Within GGA-PBEsol, La2N (space group R-3m) is found to have a ρ_calc of 6.38 g/cm³, a formation energy with respect to competing phases of 24 meV atom⁻¹ and a density of states at the Fermi level of 1.05 per eV per atom.

Within r2SCAN meta-GGA, Ge3 Pd1 Sr1 (space group I4mm) is found to have a ρ_calc of 6.62 g/cm³, a formation energy with respect to competing phases of -15 meV atom⁻¹, a cohesion energy of 4.07 eV/atom and a density of states at the Fermi level of 0.34 per eV per atom.

C2 Ti3 (space group P3̄m1) was studied in r2SCAN meta-GGA, where its ρ_calc equals 4.61 g/cm³, its formation energy with respect to competing phases equals 55 meV atom⁻¹, its cohesion energy equals 6.70 eV/atom and its density of states at the Fermi level equals 0.59 per eV per atom.

Al1 Br24 Cl12 Cs12 Pb11 (space group Cm) was studied in HSEsol, where its ρ_calc equals 4.80 g/cm³ and its formation energy with respect to competing phases equals 52 meV atom⁻¹.

Na1 Pt2 Te3 (space group P3̄m1) was studied in r²SCAN+rVV10, where its ρ_calc equals 8.37 g/cm³, its formation energy with respect to competing phases equals 10 meV atom⁻¹ and its cohesion energy equals 4.05 eV/atom.

ZnInSiAs3 (space group Cm) was studied in r²SCAN+rVV10, where its ρ_calc equals 5.12 g/cm³, its formation energy with respect to competing phases equals 34 meV atom⁻¹ and its cohesion energy equals 3.32 eV/atom.

Within r2SCAN meta-GGA, Co2 O7 Ra3 (space group P2/c) is found to have a ρ_calc of 8.30 g/cm³, a formation energy with respect to competing phases of 133 meV atom⁻¹ and a cohesion energy of 4.78 eV/atom.

Bi1 In11 O48 W12 (space group Cmmm) was studied in r²SCAN+U, where its ρ_calc equals 8.37 g/cm³ and its formation energy with respect to competing phases equals 16 meV atom⁻¹.